Simulation summary

Task: estimate the harmonic transition-state theory on RPBE//rev-vdW-DF2 result for HCOOH* dissociation to HCOO* and H* on the Ir(111) surface at a Cp precoverage of 1.9 nm⁻² (supercell area of 1.61 nm²) (remark: the layer has a lower arrangement that the search missed; any barrier to entering the layer is left out).
Answer: log₁₀ of the reaction probability per gas-surface collision at 300 °C, without blocking by the layer -6.8

Q: What does harmonic transition-state theory on r2SCAN+rVV10//rev-vdW-DF2 give for the reaction Ru(CH2CHCHCH2)(PhEt)* → Ru(cyclo[C(CH2CH2)CHCHCHCHCH])(CH2CHCHCH2)* + H* on Ru(10-15) precovered with 11.8 H per nm² (1.69 nm² cell, PhEt: ethylbenzene) (remark: the same calculation in rev-vdW-DF2 missed its lab check on clean surfaces' barriers; may be too fast, as any rise to the separated fragments isn't counted)?
A: The log₁₀ of the reaction probability per gas-surface collision at 300 °C, without blocking by the layer is 0.0.

Task: estimate the harmonic transition-state theory on optB88-vdW//rev-vdW-DF2 result for the surface reaction CH3CH(CH3)OH_ads → CH3CH(CH3)O_ads + H_ads on Rh(111) with 6.0 × 10¹⁴ cm⁻² of preadsorbed Cl (supercell area of 1.01 nm²) (remark: the same calculation in rev-vdW-DF2 missed its lab check on clean surfaces' barriers; any barrier to entering the layer is left out; may be too fast, as any rise to the separated fragments isn't counted).
Answer: log₁₀ of the reaction probability per gas-surface collision at 300 °C, without blocking by the layer -4.6

Task: estimate the harmonic transition-state theory on RPBE//rev-vdW-DF2 result for dissociation of adsorbed Si2H6 into 2 adsorbed SiH3 on Mo(110) at a Cl precoverage of 8.9 nm⁻² (supercell area of 1.12 nm²) (remark: the layer rearranges into a higher form than its reference, and a lower one may exist; any barrier to entering the layer is left out; only an estimate, as no saddle converged).
Answer: log₁₀ of the reaction probability per gas-surface collision at 300 °C, without blocking by the layer -28.8

Task: estimate the harmonic transition-state theory on r2SCAN+rVV10//rev-vdW-DF2 result for the decomposition of SiH4* to SiH3* + H* over silicon-terminated NbSi2(10-12) with preadsorbed chlorine (9.1 atoms/nm²) (supercell area of 1.53 nm²) (remark: the same calculation in rev-vdW-DF2 missed its lab check on clean surfaces' barriers; the layer has a lower arrangement that the search missed; the surface itself rearranges; the layer rearranges into a higher form than its reference, and a lower one may exist; the search may have missed a lower arrangement of the layer; may include a further rebuilding of the surface; the barrier may be far too high, as the top wasn't joined to the reactant; any barrier to entering the layer is left out; no saddle, as the path falls straight to the products).
Answer: log₁₀ of the reaction probability per gas-surface collision at 300 °C, without blocking by the layer -5.8

Task: estimate the harmonic transition-state theory on optB88-vdW//rev-vdW-DF2 result for the MoCl4* → MoCl3* + Cl* step on Si-terminated t-MoSi2(112) at a CH3 precoverage of 6.5 nm⁻² (supercell area of 1.24 nm²) (remark: the same calculation in rev-vdW-DF2 missed its lab check on clean surfaces' barriers; the layer has a lower arrangement that the search missed; the surface itself rearranges; the layer rearranges into a higher form than its reference, and a lower one may exist; may include a further rebuilding of the surface; may be too fast, as any rise to the separated fragments isn't counted).
Answer: log₁₀ of the reaction probability per gas-surface collision at 300 °C, without blocking by the layer -1.5

Task: estimate the harmonic transition-state theory on r2SCAN+rVV10//rev-vdW-DF2 result for the dissociation of adsorbed AlI3 into adsorbed AlI2 and I on Al/Rh-terminated RhAl(110) with 5.9 preadsorbed Cl atoms per nm² (supercell area of 1.01 nm²) (remark: the same calculation in rev-vdW-DF2 missed its lab check on clean surfaces' barriers; the saddle has no imaginary mode on a rigid slab; may be too fast, as any rise to the separated fragments isn't counted).
Answer: log₁₀ of the reaction probability per gas-surface collision at 300 °C, without blocking by the layer 0.0

Q: What does harmonic transition-state theory on RPBE//rev-vdW-DF2 give for the decomposition of surface-bound SiCl4 to surface-bound SiCl3 and Cl on Si-terminated PtSi(011) (b < a < c) bearing an Pt precoverage of 10.1 per nm² (supercell area of 1.58 nm²)?
A: The log₁₀ of the surface reaction probability per collision from the gas phase at 300 °C is -10.2.

Q: What does harmonic transition-state theory on optB88-vdW//rev-vdW-DF2 give for the decomposition of SiH2Cl2* to SiH2Cl* + Cl* over silicon-terminated Mo3Si(110) with preadsorbed iodine (5.9 atoms/nm²) (supercell area of 1.35 nm²) (remark: the same calculation in rev-vdW-DF2 missed its lab check on clean surfaces' barriers; the saddle has no imaginary mode on a rigid slab; the layer rearranges into a higher form than its reference, and a lower one may exist; any barrier to entering the layer is left out; DFT didn't follow the whole path)?
A: The log₁₀ of the reaction probability per gas-surface collision at 300 °C, without blocking by the layer is -18.8.

Q: What does harmonic transition-state theory on optB88-vdW//rev-vdW-DF2 give for the reaction Al(CH3)2Cl* → Al(CH3)Cl* + CH3* on Al/Co-terminated CoAl(110) precovered with 6.6 Cl per nm² (0.91 nm² cell) (remark: the same calculation in rev-vdW-DF2 missed its lab check on clean surfaces' barriers; the program warned about an electronic state; the layer rearranges into a higher form than its reference, and a lower one may exist; any barrier to entering the layer is left out; may be too fast, as any rise to the separated fragments isn't counted)?
A: The log₁₀ of the reaction probability per gas-surface collision at 300 °C, without blocking by the layer is -6.6.

Q: What does harmonic transition-state theory on RPBE//rev-vdW-DF2 give for the reaction Rh(CH2CHCH2)(CO)2* → Rh(CH2CCH2)(CO)2* + H* on Si-terminated MnP-type RhSi(011) (axes b < a < c) precovered with 7.6 I per nm² (supercell area of 1.58 nm²) (remark: may be too fast, as any rise to the separated fragments isn't counted)?
A: The log₁₀ of the reaction probability per gas-surface collision at 300 °C, without blocking by the layer is -34.6.

Task: estimate the harmonic transition-state theory on r2SCAN+rVV10//rev-vdW-DF2 result for the decomposition of SiH3CH3* to SiH2CH3* + H* over silicon-terminated TaSi2(10-12) with preadsorbed tantalum (17.7 atoms/nm²) (supercell area of 1.53 nm²) (remark: the same calculation in rev-vdW-DF2 missed its lab check on clean surfaces' barriers; the layer has a lower arrangement that the search missed; further bonds break past the saddle).
Answer: log₁₀ of the surface reaction probability per collision from the gas phase at 300 °C 0.0

Q: What does harmonic transition-state theory on rev-vdW-DF2 give for the reaction NiCp(NO)* → Ni(cyclo[CCHCHCHCH])(NO)* + H* on Ni-terminated δ-Ni2Si(100) (axes b < a < c) precovered with 2.9 N(CH3)2 per nm² (supercell area of 1.05 nm²) (remark: this method missed its lab check on clean surfaces' barriers; the surface itself rearranges; may be too fast, as any rise to the separated fragments isn't counted)?
A: The log₁₀ of the reaction probability per gas-surface collision at 300 °C, without blocking by the layer is 0.0.

Task: estimate the harmonic transition-state theory on RPBE//rev-vdW-DF2 result for SiH3CH3* → CH3* + SiH3* on silicon-terminated tetragonal WSi2(112) with 6.4 preadsorbed Br/nm² (supercell area of 1.24 nm²) (remark: the layer has a lower arrangement that the search missed; the surface itself rearranges; the layer rearranges into a higher form than its reference, and a lower one may exist; only an estimate, as no saddle converged).
Answer: log₁₀ of the reaction probability per gas-surface collision at 300 °C, without blocking by the layer -37.2

Q: What does harmonic transition-state theory on rev-vdW-DF2 give for the reaction AlH3(N(CH3)3)* → AlH3* + N(CH3)3* on Al-terminated RuAl(100) precovered with 22.3 Ru per nm² (supercell area of 1.07 nm²) (remark: this method missed its lab check on clean surfaces' barriers; the layer has a lower arrangement that the search missed; the program warned about an electronic state; the layer is metastable; may be too fast, as any rise to the separated fragments isn't counted)?
A: The log₁₀ of the surface reaction probability per collision from the gas phase at 300 °C is 0.0.

Task: estimate the harmonic transition-state theory on rev-vdW-DF2 result for cleavage of Al(CH3)2Cl* into Al(CH3)2* and Cl* on NiAl(110) with Al/Ni termination and 7.5 preadsorbed Cl per nm² (supercell area of 0.94 nm²) (remark: this method missed its lab check on clean surfaces' barriers; no saddle was found on the path; may be too fast, as any rise to the separated fragments isn't counted).
Answer: log₁₀ of the reaction probability per gas-surface collision at 300 °C, without blocking by the layer -11.5

Q: What does harmonic transition-state theory on optB88-vdW//rev-vdW-DF2 give for the reaction NiCp(NO)* → Ni(NO)* + (Cp)* on Ni/Si-terminated NiSi(111) precovered with 4.3 I per nm² (supercell area of 1.16 nm²) (remark: the same calculation in rev-vdW-DF2 missed its lab check on clean surfaces' barriers; the saddle has no imaginary mode on a rigid slab; the layer rearranges into a higher form than its reference, and a lower one may exist; DFT didn't follow the whole path; the saddle is mainly another motion than the bond's breaking; may be too fast, as any rise to the separated fragments isn't counted; further bonds break past the saddle)?
A: The log₁₀ of the reaction probability per gas-surface collision at 300 °C, without blocking by the layer is -0.9.

Q: What does harmonic transition-state theory on rev-vdW-DF2 give for the reaction Cu(P(CH3)3)(acac)* → Cu(acac)* + P(CH3)3* on Al-terminated θ-CuAl2(001) precovered with 5.5 C2H5 per nm² (1.83 nm² cell, acac: acetylacetonate) (remark: this method missed its lab check on clean surfaces' barriers; the surface itself rearranges; the layer rearranges into a higher form than its reference, and a lower one may exist; a lower path, on which other bonds change too, may exist; any barrier to entering the layer is left out; may be too fast, as any rise to the separated fragments isn't counted)?
A: The log₁₀ of the reaction probability per gas-surface collision at 300 °C, without blocking by the layer is -8.8.

Task: estimate the harmonic transition-state theory on RPBE//rev-vdW-DF2 result for the reaction AlH3(N(CH3)3)* → AlH2(N(CH3)3)* + H* on Al-terminated Al3Ta(110) precovered with 17.9 Ta per nm² (supercell area of 1.4 nm²) (remark: no saddle, as the path falls straight to the products; may be too fast, as any rise to the separated fragments isn't counted).
Answer: log₁₀ of the surface reaction probability per collision from the gas phase at 300 °C 0.0

Task: estimate the harmonic transition-state theory on RPBE//rev-vdW-DF2 result for the surface reaction Si2H6(ad) → SiH3SiH2(ad) + H(ad) on the Si termination of C54-TiSi2(111) in the presence of 5.9 preadsorbed I atoms per nm² (supercell area of 1.36 nm²) (remark: the layer has a lower arrangement that the search missed; the surface itself rearranges; the layer rearranges into a higher form than its reference, and a lower one may exist; any barrier to entering the layer is left out).
Answer: log₁₀ of the reaction probability per gas-surface collision at 300 °C, without blocking by the layer -16.4

Q: What does harmonic transition-state theory on optB88-vdW//rev-vdW-DF2 give for the reaction Sc(MeCp)3* → Sc(cyclo[C(CH2)CHCHCHCH])(MeCp)2* + H* on Al/Sc-terminated Al3Sc(111) precovered with 3.4 C2H5 per nm² (supercell area of 2.03 nm²) (remark: the same calculation in rev-vdW-DF2 missed its lab check on clean surfaces' barriers; the surface itself rearranges; the layer rearranges into a higher form than its reference, and a lower one may exist; any barrier to entering the layer is left out; may be too fast, as any rise to the separated fragments isn't counted)?
A: The log₁₀ of the reaction probability per gas-surface collision at 300 °C, without blocking by the layer is -5.9.

Task: estimate the harmonic transition-state theory on RPBE//rev-vdW-DF2 result for the elementary step Si3H8* → SiH3SiHSiH3* + H* on CoSi(100) (Co/Si termination, CO precoverage 3.4 nm⁻²) (supercell area of 1.17 nm²) (remark: the barrier may be too low, as DFT didn't follow the whole path).
Answer: log₁₀ of the reaction probability per gas-surface collision at 300 °C, without blocking by the layer 0.0

Q: What does harmonic transition-state theory on rev-vdW-DF2 give for the reaction TiCpCl3* → TiCl3* + (Cp)* on Al-terminated γ-TiAl(110) precovered with 7.3 Cl per nm² (supercell area of 1.37 nm²) (remark: this method missed its lab check on clean surfaces' barriers; the surface itself rearranges; the program warned about an electronic state; counts from the reactant's rearranged layer; the search may have missed a lower arrangement of the layer; may include a further rebuilding of the surface; the layer is metastable; a lower path may have been missed; only an estimate, as no saddle converged; may be too fast, as any rise to the separated fragments isn't counted)?
A: The log₁₀ of the reaction probability per gas-surface collision at 300 °C, without blocking by the layer is -16.9.